Simulation summary

CmHfTa3C5 (R3m) by r²SCAN -> ΔE_f -0.7 eV/atom
BaNi2P4 (C2/m), no spin by r²SCAN -> ΔE_f -0.7 eV/atom
LiScF4 (I-4m2) by r²SCAN -> ΔE_f -3.8 eV/atom
Zr2Hg3Cd3 (R-3m) by r²SCAN -> ΔE_f -0.1 eV/atom
Rb3NiF5 (P4/mmm) by r²SCAN+U -> ΔE_f -2.8 eV/atom
WCl3 (P63/mcm) by r²SCAN+U+rVV10 -> ΔE_f -1.0 eV/atom
La2CuIrO6 (P2_1/c) by r²SCAN -> ΔE_f -2.3 eV/atom
BaLaNiRuO6 (R3) by PBEsol -> ΔE_f -2.0 eV/atom
TaOsSb (F-43m) by PBE -> ΔE_f -0.2 eV/atom
Fe2(PO4)F3 (P2_1) by PBE -> ΔE_f -1.9 eV/atom
CeAgSi (P6_3mc) by r²SCAN -> ΔE_f -0.6 eV/atom
Ag4MgSnTe4 (Cm) by HSEsol -> ΔE_f -0.3 eV/atom
K3Sr2Y3Se8 (Pm) by r²SCAN+rVV10 -> ΔE_f -2.1 eV/atom
Sr2FeRuO6 (P4/mmm) by r²SCAN -> ΔE_f -2.2 eV/atom
ZnF2 (I-42d) by r²SCAN -> ΔE_f -2.4 eV/atom [measured: ZnF2 (P42/mnm): formation enthalpy -764.4 kJ/mol, or -2.641 eV/atom (298 K, fluorine bomb calorimetry)]
ZrVSi (I4/mmm) by PBE -> ΔE_f -0.7 eV/atom